Simulation summary

formula & symmetry & system & theory & ²⁷Al quadrupolar coupling constant [MHz] & η$_{EFG}$ & Voronoi atomic spin population ρ [electrons] & p-orbital spin population in the atom's PAW sphere [electrons] & N$_{d}$↑ − N$_{d}$↓ in the atom's PAW sphere [electrons] \\
\hline
alpha-Al2O3 & R-3c & interstitial Ag, charge +2, spin 1/2, about Ci symmetry, nucleus: Al with 6 O at 1.82 to 1.99 Å, 3.71 Å from the atom with the most spin, mean of 2 alike & HSE & -3.00 & 0.82 & 0.002 & 0.001 & 0.001 \\